DFT results

| crystal | system | theory | remark | Em for migration 10 Å away from the lowest-energy site [eV] |
|---|---|---|---|---|
| single interstitial K atom in a-SnO2 | total charge +1, sample mean over the set of cells | r2SCAN+rVV10 on r2SCAN geometries | not checked against measurements; a learned potential made the glass | 3.89 |
| single interstitial Cu atom in a-HfO2 | total charge +1, sample mean over the set of cells | r2SCAN+rVV10 on r2SCAN geometries | not checked against measurements; a learned potential made the glass; a lower path may be missing | 2.12 |
| single interstitial Zn atom in a-SrTiO3 | total charge +2, sample mean over the set of cells | HSE06 on r2SCAN geometries | not checked against measurements; a learned potential made the glass | 1.80 |
| single interstitial Ru atom in a-GeO2 | total charge +1, sample mean over the set of cells | r2SCAN+rVV10 on r2SCAN geometries | not checked against measurements; a learned potential made the glass; an electronic state is unsure | 1.96 |
| single interstitial Co atom in a-Hf2Si2O5N2 | total charge +2, sample mean over the set of cells | HSE06 on r2SCAN geometries | not checked against measurements; a learned potential made the glass | 2.39 |
| an extra Co atom in amorphous MgSiO3 | charge 0, mean over cells | DD-PBE0 on r2SCAN geometries | not checked against measurements; a learned potential made the glass; an electronic state is unsure | 1.78 |
| single interstitial Na atom in a-Y2O3 | total charge +1, sample mean over the set of cells | PBEsol on r2SCAN geometries | not checked against measurements; a learned potential made the glass; a lower path may be missing | 3.16 |
| single interstitial Ag atom in a-Zr2Al2O7 | total charge +1, sample mean over the set of cells | r2SCAN+rVV10 on r2SCAN geometries | not checked against measurements; a learned potential made the glass | 2.40 |
| extra Mo atom in borophosphosilicate glass with 3 B and 2 P per 14 Si | total charge 0, sample mean over the set of cells | r2SCAN+rVV10 on r2SCAN geometries | not checked against measurements; the glass is a bond-switching model; a lower path may be missing; an electronic state is unsure | 4.25 |
| added iridium atom in amorphous SiOₓ at x = 1.75 | total charge 0, sample mean over the set of cells | r2SCAN | not checked against measurements; the glass is a bond-switching model | 3.21 |
| single interstitial Zn atom in a-HfO2 | total charge +2, sample mean over the set of cells | r2SCAN+rVV10 on r2SCAN geometries | not checked against measurements; a learned potential made the glass | 2.56 |
| single interstitial Mg atom in a-ZrSiO4 | total charge +2, sample mean over the set of cells | r2SCAN | not checked against measurements; a learned potential made the glass | 1.92 |
| aluminum interstitial in hydrogenated SiCN glass, 21 at.% hydrogen | total charge 0, sample mean over the set of cells | r2SCAN+rVV10 on r2SCAN geometries | not checked against measurements; the glass is a bond-switching model; the guest binds to a flaw of the glass in some cells | 4.55 |
| an extra Co atom in amorphous GeO2 | charge 0, mean over cells | HSE06 on r2SCAN geometries | not checked against measurements; a learned potential made the glass; charge or spin leaves the guest in some cells; an electronic state is unsure | 3.26 |
| single interstitial La atom in a-Zn2SiO4 | total charge +3, sample mean over the set of cells | HSE06 on r2SCAN geometries | not checked against measurements; a learned potential made the glass; a lower path may be missing | 3.71 |
| Ti_i in Si-rich a-SiN:H with 13 at.% H | total charge +1, sample mean over the set of cells | PBEsol on r2SCAN geometries | not checked against measurements; the glass is a bond-switching model | 2.91 |
| excess Sn atom in a SiC:H dielectric with 42% H | total charge 0, sample mean over the set of cells | r2SCAN+rVV10 on r2SCAN geometries | not checked against measurements; the glass is a bond-switching model; a lower path may be missing | 2.74 |
| single interstitial Al atom in a-La2Hf2O7 | total charge +3, sample mean over the set of cells | DD-PBE0 on r2SCAN geometries | not checked against measurements; a learned potential made the glass; a lower path may be missing | 3.02 |
| single interstitial Ni atom in a-TiSi2O6 | total charge 0, sample mean over the set of cells | r2SCAN+rVV10 on r2SCAN geometries | not checked against measurements; a learned potential made the glass; an electronic state is unsure | 1.48 |
| an extra Ag atom in amorphous ZrSiO4 | charge +1, mean over cells | DD-PBE0 on r2SCAN geometries | not checked against measurements; a learned potential made the glass | 1.67 |
| single interstitial Ir atom in a-In2O3 | total charge -1, sample mean over the set of cells | PBEsol on r2SCAN geometries | not checked against measurements; a learned potential made the glass; a lower path may be missing | 3.20 |
| single interstitial Ni atom in a-GeS2 | total charge 0, sample mean over the set of cells | DD-PBE0 on r2SCAN geometries | not checked against measurements; a learned potential made the glass; the guest binds to a flaw of the glass in some cells; charge or spin leaves the guest in some cells | 1.63 |
| single interstitial Hf atom in a-InGaZnO4 | total charge +4, sample mean over the set of cells | HSE06 on r2SCAN geometries | not checked against measurements; a learned potential made the glass; a lower path may be missing | 4.46 |
| single interstitial Ag atom in a-Si2N2O | total charge +1, sample mean over the set of cells | DD-PBE0 on r2SCAN geometries | not checked against measurements; a learned potential made the glass; the guest binds to a flaw of the glass in some cells | 2.45 |
| an extra Pt atom in hydrogenated amorphous silicon carbonitride (SiCN:H) with 39% H | charge 0, mean over cells | PBEsol on r2SCAN geometries | not checked against measurements; the glass is a bond-switching model; a lower path may be missing | 2.67 |
| an extra Ga atom in amorphous SiOₓ with x = 1.75 | charge +1, mean over cells | DD-PBE0 on r2SCAN geometries | not checked against measurements; the glass is a bond-switching model | 0.63 |
| single interstitial Ag atom in a-Al3O3N | total charge 0, sample mean over the set of cells | HSE06 on r2SCAN geometries | not checked against measurements; a learned potential made the glass | 2.28 |
| extra Rh atom in borosilicate glass with four B to 15 Si | total charge 0, sample mean over the set of cells | PBEsol on r2SCAN geometries | not checked against measurements; the glass is a bond-switching model | 1.40 |
| an extra Mn atom in organosilicate glass (SiCOH) with two methyl groups to three Si | charge 0, mean over cells | r2SCAN | not checked against measurements; the glass is a bond-switching model | 2.17 |
| single interstitial Ta atom in a-Al2O3 | total charge 0, sample mean over the set of cells | r2SCAN+rVV10 on r2SCAN geometries | not checked against measurements; a learned potential made the glass; a lower path may be missing | 4.78 |
| extra Ag atom in borosilicate glass with four B to 15 Si | total charge 0, sample mean over the set of cells | DD-PBE0 on r2SCAN geometries | not checked against measurements; the glass is a bond-switching model | 0.58 |
| an extra W atom in amorphous LaAlO3 | charge +4, mean over cells | HSE06 on r2SCAN geometries | not checked against measurements; a learned potential made the glass; a lower path may be missing | 3.54 |